According to an optimally tuned hybrid (PBE-based), tetragonal ZnCl2 in #136 has a tuned share of exact exchange at short range of 41.3 % and a spread of the Wannier function that it's tuned on of 1.27 Å².

At the an optimally tuned hybrid (PBE-based) level, rhombohedral CdTi4(AsO4)6 in #148 shows a tuned share of exact exchange at short range of 26.7 % and a spread of the Wannier function that it's tuned on of 2.01 Å².

According to an optimally tuned hybrid (PBE-based), rhombohedral Li3Ti3Ta5Ir8Si8 in #160 has a tuned share of exact exchange at short range of 8.7 % and a spread of the Wannier function that it's tuned on of 2.59 Å².

At the an optimally tuned hybrid (PBE-based) level, monoclinic Tl2CuVSe4 in #5 shows a tuned share of exact exchange at short range of 20.9 % and a spread of the Wannier function that it's tuned on of 4.48 Å².

According to an optimally tuned hybrid (PBE-based), trigonal CaC3H3Br2 in #147 has a tuned share of exact exchange at short range of 39.9 % and a spread of the Wannier function that it's tuned on of 2.38 Å².

According to an optimally tuned hybrid (PBE-based), orthorhombic K2CuAs in #63 has a tuned share of exact exchange at short range of 30.3 % and a spread of the Wannier function that it's tuned on of 3.70 Å².

At the an optimally tuned hybrid (PBE-based) level, orthorhombic GeSe2 in #43 shows a tuned share of exact exchange at short range of 32.4 % and a spread of the Wannier function that it's tuned on of 2.16 Å².

According to an optimally tuned hybrid (PBE-based), Li4GaAl3Te4Se4 in P1 has a tuned share of exact exchange at short range of 36.3 % and a spread of the Wannier function that it's tuned on of 2.80 Å².